crystal; case; method; remark; isotropic ¹⁷O hyperfine constant A_iso [MHz]; electron–nuclear dipolar coupling constant T for ¹⁷O (A∥ = A_iso + 2T) [MHz]; ¹⁷O quadrupolar coupling constant CQ [MHz]; atomic spin population (Voronoi partitioning) [electrons]
ferroelectric orthorhombic hafnium oxide; fluorine replacing oxygen complexed with aluminum replacing hafnium (FO–AlHf), charge +1, spin 1/2, on the O site with 3 Hf at a mean 2.10 Å, about C1 symmetry, nucleus: O with 1 Al at 1.98 Å, 2 Hf at 2.08 to 2.25 Å and 1 O at 2.26 Å, 2.26 Å from the atom with the most spin; PBEsol on HSE06 geometries; "a lower, rearranged state exists; the electron may be partly the host's own"; -39.6; -49.6; -3.99; 0.318